First-principles data

bare Mo(110), surface Mo atom (bonded to 10 Mo, and to Si of the adsorbate; level with the adsorbate-free surface's top heavy atom; one of 2 alike) beside reacted SiH2 (split into SiH (on Mo) and H (on Mo)), coverage 0.89 per nm² | PBEsol ΔSCF on r2SCAN+rVV10 geometries (remark: its lab check passed, but had no case like this; other products may be lower) | Mo 3d5/2 binding energy (referenced to the Fermi level, calibrated to one measured line) 227.57 eV | binding energy offset of the molybdenum 3d5/2 photoemission peak from the substrate's own peak -0.32 eV